{"compound": "reaction Ru(PhEt)(chd)* → Ru(PhEt)* + chd* on Ru(0001) precovered with 7.5 NH per nm²", "system": "1.59 nm² cell, PhEt: ethylbenzene, chd: 1,3-cyclohexadiene", "method": "harmonic transition-state theory on r²SCAN+rVV10//rev-vdW-DF2", "remark": "the same calculation in rev-vdW-DF2 missed its lab check on clean surfaces' barriers; DFT didn't follow the whole path; may be too fast, as any rise to the separated fragments isn't counted", "decadic logarithm of the forward rate coefficient in s⁻¹ at 200 °C": -9.3, "decadic logarithm of the forward rate coefficient in s⁻¹ at 300 °C": -5.4, "decadic logarithm of the forward rate coefficient in s⁻¹ at 400 °C": -2.7, "log10(s_r) at 300 °C, with s_r the reactive sticking coefficient without blocking by the layer": -13.4}
{"compound": "tetragonal Hf₀.₅Zr₀.₅O₂ in P42/nmc with Si at 3.12% of the cation sites and uncompensated O vacancies at 1.56% of the O sites", "system": "stress-free, one quasi-random Zr16Hf15SiO63 cell", "method": "LDA", "remark": "the same calculation in r2SCAN+rVV10 missed its lab check; functionals disagree widely", "average clamped static dielectric constant": 36.8, "lowest principal low-frequency permittivity at constant strain, electronic plus ionic": 23.3, "intermediate principal clamped static permittivity ε^S": 42.9, "highest principal static relative permittivity at constant strain": 44.3}
{"compound": "SiH₄/SrO-terminated tetragonal SrTiO₃(001) (clean)", "system": "coverage 0.83 per nm², intact", "method": "r²SCAN+rVV10", "remark": "the real surface's reconstruction is left out", "length of the shortest adsorbate-to-surface Si-Sr bond [Å]": 3.22, "length of the shortest adsorbate-to-surface H-Sr bond [Å]": 2.48, "length of the shortest adsorbate-to-surface Si-O bond [Å]": 1.67, "maximum change in Si–H bond length upon adsorption [Å]": 0.153}
{"compound": "MoOI₂/t-MoSi₂(112) (Si-terminated)", "method": "r²SCAN+rVV10//rev-vdW-DF2", "remark": "the same calculation in rev-vdW-DF2 missed its lab check on binding energies; some starts fell apart, so it may be short-lived", "free energy of adsorption with harmonic vibrational contributions at 200 °C and 10 Pa [eV]": -3.27, "free energy of adsorption with harmonic vibrational contributions at 300 °C and 10 Pa [eV]": -2.96, "free energy of adsorption with harmonic vibrational contributions at 400 °C and 10 Pa [eV]": -2.65}
{"compound": "amorphous indium gallium oxide with an atomic In:Ga ratio of 3:1", "system": "O atom (neighbours Ga at 1.82 Å (which has 4 O), In at 2.05 Å (5 O), In at 2.22 Å (7 O); 2.52 Å from the defect) at an O vacancy holding two H (charge 0; as two H on metals; the missing O was bonded to 1 In and 2 Ga; nearest metals Ga at 1.8 Å, In at 2.2 Å, Ga at 2.5 Å, Ga at 2.9 Å and Ga at 3.5 Å)", "method": "HSE06 on r²SCAN geometries", "remark": "such values missed their lab check; a learned potential made the glass", "C_Q (e²qQ/h) of ¹⁷O [MHz]": 5.92, "electric field gradient asymmetry parameter": 0.11}
{"compound": "gas-phase ion-pair formation e⁻ + TiCl3(SMe) → TiCl3⁻ + SMe⁺ + e⁻", "method": "CCSD(T)//ωB97X-D3(BJ)", "remark": "not checked against measurements; a large triples correction", "E_th (thermochemical, 0 K) [eV]": 10.13}
{"compound": "monoclinic HfO₂", "space_group": "P2₁/c, no. 14", "system": "Cu atom occupying a Hf lattice site (CuHf), charge +1, spin 1, about C1 symmetry, nucleus: O with 3 Hf at 2.03 to 2.17 Å, 2.82 Å from the atom with the most spin", "method": "r²SCAN on HSE06 geometries", "remark": "a lower, rearranged state exists; the ground state is unsure", "¹⁷O quadrupole coupling constant [MHz]": 1.65, "net spin within the atom's Voronoi cell [electrons]": 0.039}
{"compound": "H interstitial in 1:4:1 (In:Ga:Zn) amorphous In-Ga-Zn oxide", "system": "174-atom sample no. 3", "method": "r²SCAN + transition-state theory", "remark": "a learned potential made the glass; the activation energy is too high, to judge by measurements", "lg(D / cm² s⁻¹) at 100 °C, Fermi level at E_C, with trapping at charge -1": -19.6, "lg(D / cm² s⁻¹) at 200 °C, Fermi level at E_C, with trapping at charge -1": -15.8, "lg(D / cm² s⁻¹) at 300 °C, Fermi level at E_C, with trapping at charge -1": -13.4, "lg(D / cm² s⁻¹) at 400 °C, Fermi level at E_C, with trapping at charge -1": -11.6}
{"compound": "gaseous SnCl2(OH2)", "system": "name: aquadichlorotin", "method": "binary-encounter-Bethe (BEB) theory on Hartree-Fock orbitals with an ωB97M-V threshold", "remark": "not checked against measurements", "total EI cross section (70 eV) [Å²]": 12.3, "total EI cross section (100 eV) [Å²]": 11.7, "total EI cross section (200 eV) [Å²]": 9.03, "total EI cross section (500 eV) [Å²]": 5.18, "total EI cross section (1000 eV) [Å²]": 3.11}
{"compound": "rutile SnO2", "space_group": "P42/mnm", "system": "300 K, relaxation-time approximation", "method": "r²SCAN + Boltzmann transport (3- and 4-phonon and isotope scattering)", "phonon mean free path at 10% cumulative thermal conductivity [nm]": 13, "phonon mean free path at 50% cumulative thermal conductivity [nm]": 79, "phonon mean free path at 90% cumulative thermal conductivity [nm]": 1300}
{"compound": "wz-Al₀.₈₃Sc₀.₁₇N with a cation-site Lu concentration of 16.7%", "system": "stress-free, one quasi-random Al32Sc8Lu8N48 cell", "method": "r²SCAN+rVV10", "remark": "not checked against measurements", "a-axis lattice constant [Å]": 3.288, "c [Å]": 5.054}
{"compound": "bixbyite In₂O₃", "system": "interstitial Si (Siᵢ) diffusion, path: the lowest for long-range travel, charge +4", "method": "GGA-PBEsol", "remark": "not checked against measurements", "lowest principal value of the elastic dipole difference, saddle point minus orientation-averaged ground state (positive = expansive) [eV]": -16.9, "intermediate principal component of the activation elastic dipole, saddle point minus orientation-averaged ground state (positive if it expands the crystal) [eV]": -2.1, "largest eigenvalue of ΔP_ij = P_ij(saddle) − ⟨P_ij(ground state)⟩ averaged over orientations (positive for lattice expansion) [eV]": -0.7}
{"compound": "aqueous oxidation of the Ge-Ge bond of GeH(GeH3)(SiH3)-GeH3 (a cluster model of SiGe) by HO2⁻", "system": "3 further explicit waters, etchant at 1 mol/L, one-step oxidation", "method": "LC-ωPBE-D3(BJ)/SMD//B3LYP-D4", "remark": "this method missed its lab check", "Gibbs free energy of the reactant complex relative to the separated reactants at 25 °C [kJ/mol]": 14.5, "Gibbs energy of the transition state relative to the separated reactants (2 Ge-O bonds form, Ge-Ge breaks and O-O breaks, 25 °C) [kJ/mol]": 152.1, "relative Gibbs energy of the post-reaction complex (25 °C, separated reactants as zero) [kJ/mol]": -310.2}
{"compound": "the gas-phase dissociation Si(NEtMe)(OMe)2 → Si(NEtMe)(OMe) + OCH3", "method": "r²SCAN-D4//ωB97X-D3(BJ)", "remark": "not checked against measurements", "dissociation energy at 0 K [eV]": 2.81}
{"compound": "CH₂ on the bare NiAl(110) surface", "system": "coverage 1.08 per nm², intact", "method": "r²SCAN+rVV10", "Bader charge on the adsorbate (net, positive for electron loss) [e]": -0.82, "work function change upon adsorption [eV]": -0.26, "absolute net spin population of the adsorbate from Hirshfeld analysis [μ_B]": 0.00}
{"compound": "Si(111) with a full top-site Cl termination (one Cl per top Si atom) after adsorbing 5.2 Cl per nm²", "system": "removal of one surface atom as SiCl4(g), 1.15 nm² cell", "method": "r²SCAN+rVV10", "remark": "not checked against measurements; a rebuilt layer, which a real surface needn't reach; an upper bound", "ΔE_rem (minimum over sites found, any ligands supplied by the surface) [eV]": 2.97}